When Cmcm Sr3Sn2O7(100) on I-4 ZnIn2Se4(001), fit 3 is calculated with r2SCAN+rVV10, the work of separation is 0.942 J/m², the shortest distance across is 2.04 Å and the interface dipole is -1.97 eV.

We ran r2SCAN+rVV10 on MgI2(0001) covered by KNdS2(0001) and found that its work of separation is 0.174 J/m², its shortest distance across is 3.66 Å and its interface dipole is -0.339 eV.

We ran r2SCAN+rVV10 on Pb3O4(100) covered by CaO(100) and found that its work of separation is 0.692 J/m², its shortest distance across is 2.40 Å and its interface dipole is -0.623 eV.

We ran r2SCAN+rVV10 on Pm-3n W(110) on I4/mcm Ta5Ge3(110) and found that its work of separation is 5.64 J/m², its shortest distance across is 2.60 Å and its contact potential is 0.0113 eV.

When SrS(100) covered by AlN(10-10) is calculated with r2SCAN+rVV10, the work of separation is 0.817 J/m², the shortest distance across is 2.43 Å and the interface dipole is 1.23 eV.

We ran r2SCAN+rVV10 on InSe(0001) (P-6m2) covered by Bi2Se3(0001) and found that its work of separation is 0.275 J/m², its shortest distance across is 3.75 Å and its interface dipole is -0.0339 eV.

We ran r2SCAN+rVV10 on F-43m CdTe(100) on P-4m2 HgCdTe2(001) [zincblende (100)] and found that its work of separation is 0.678 J/m², its shortest distance across is 2.82 Å and its interface dipole is 0.000555 eV.

When Pm-3m ScPd3(110) on C2/m MgV2O6(001) is calculated with r2SCAN+rVV10 (remark: this method failed a lab check: work of separation), the work of separation is 1.45 J/m².

We ran r2SCAN+rVV10 on CuAu(101) on MoN(10−10) (δ-MoN structure) and found that its work of separation is 1.90 J/m², its work of adhesion (at most twice the metal's surface energy) is 1.90 J/m², its contact angle is 69.3 degrees and its spacing is 1.87 Å.

When AlInN2(110) [wurtzite (10-10)] covered by AgScO2(0001), coincidence cell 2 is calculated with r2SCAN+rVV10, the work of separation is 2.06 J/m², the shortest distance across is 2.11 Å and the interface dipole is -0.857 eV.

We ran r2SCAN+rVV10 on CdCN2(11-20) covered by hexagonal MoS2(0001) and found that its work of separation is 0.366 J/m², its shortest distance across is 2.92 Å and its interface dipole is -0.156 eV.

When CuGaSe2(110) covered by ScF3(110) is calculated with r2SCAN+rVV10, the work of separation is 0.848 J/m², the shortest distance across is 1.98 Å and the interface dipole is 0.569 eV.